Simulation summary

formula  space group  system  method  theoretical widest gap in the density of states around EF [eV]  theoretical energy separation between the highest filled and lowest empty states [eV]
Zn8S4Se3Te  Pmm2  neutral S-on-Se antisite defect (site 2 of 2), 32-atom supercell  RS-DDH  2.043  2.043
Zn4SSe3  P-43m  neutral native Zn interstitial, 32-atom supercell  HLE16  1.918  0.622